Task: estimate the r2SCAN meta-GGA result for a (100) slab of UCu2Ge2 in I4/mmm (4.0 Å thick).
Answer: N(E) within ~0.2 eV of EF 0.489 states/eV per atom, spin polarisation near the Fermi level 42.94 % and maximum spin magnetic moment on a single atom 2.643 μB

Q: What does DFT (PBEsol) give for LiCe2O3H in Immm?
A: The N(E) within ~0.2 eV of EF is 1.613 states/eV per atom, the spin polarisation near the Fermi level is 88.26 % and the maximum spin magnetic moment on a single atom is 0.668 μB.

Task: estimate the HSE06 hybrid DFT result for Hf6CN2 in P-31m.
Answer: N(E) within ~0.2 eV of EF 0.622 states/eV per atom

Q: What does DFT-LDA give for a film, in (001) orientation, of ScGe (thickness of about 10 Å, with substitution of the outermost Sc by Lu)?
A: The N(E) within ~0.2 eV of EF is 0.681 states/eV per atom.